Simulation summary

InGaZnO₄ (amorphous, quench rate = 270 K/ps), O atom (neighbours In at 2.11 Å (which has 5 O), In at 2.25 Å (6 O), In at 2.27 Å (6 O), In at 2.39 Å (6 O)), defect-free quenched configuration #3, spectral broadening 1 eV, measured ZnO peak used as the energy calibration standard by LAK with a full core hole on r2SCAN geometries (remark: such values missed their lab check; a learned potential made the glass) → oxygen K-edge XAS onset (0.25 Mb cross-section threshold) 531.30 eV, center of mass of the O K-edge XAS spectrum between 528 and 548 eV 537.90 eV, O K-edge XAS peak position (1st of 3 peaks) 532.9 eV, O K-edge absorption peak energy (2nd of 3 peaks) 537.3 eV, photon energy at the 3rd of 3 O K-edge absorption maxima 545.7 eV